Q: What does HSE give for the Ba_Hf–Ta_Hf complex in monoclinic hafnia (charge 0, spin 1/2, about C1 symmetry, nucleus: Ba with 8 O at 2.41 to 3.28 Å, part of the defect, 4.42 Å from the atom with the most spin) (remark: this charge is never the stable one; the isotropic part lacks core polarization)?
A: The isotropic ¹³⁷Ba hyperfine coupling a is 85.9 MHz and the axial ¹³⁷Ba hyperfine coupling b (A∥ = a + 2b) is 27.8 MHz.